{"formula": "Ca₂Mg₂AlON₃ (0001) surface", "sg": "P3m1, No. 156", "xc": "r²SCAN", "remark": "may be polar", "surface energy γ [J/m²]": 0.98}
{"formula": "Rb3Cu5Se5", "sg": "C2221", "case": "(132) surface", "xc": "r2SCAN+rVV10", "surface energy γ [J/m²]": 0.31}
{"formula": "nickel copper phosphide Ni₃Cu₂P₈", "sg": "P1̄, No. 2", "case": "(100)-oriented surface, NM calculation", "xc": "r²SCAN", "remark": "perhaps lowered by a distortion", "surface energy γ [J/m²]": 0.32}
{"formula": "Sn₄GePI (011) surface", "sg": "Fdd2, No. 43", "xc": "r²SCAN", "surface energy γ [J/m²]": 0.32}
{"formula": "ZnN2O2F4", "sg": "Pmmn", "case": "(111) surface", "xc": "r2SCAN+rVV10", "surface energy γ [J/m²]": 0.39}
{"formula": "PbSi₂Se₂ (0001) surface", "sg": "P3̄m1, No. 164", "xc": "r2SCAN+rVV10", "surface energy γ [J/m²]": 0.30}
{"formula": "NiAs2O6", "sg": "P-31m", "case": "(2-1-12) surface", "xc": "r2SCAN+U", "surface energy γ [J/m²]": 1.18}
{"formula": "Al₃BS₆ (112̄) surface", "sg": "P2₁/c, No. 14", "xc": "r²SCAN", "surface energy γ [J/m²]": 0.42}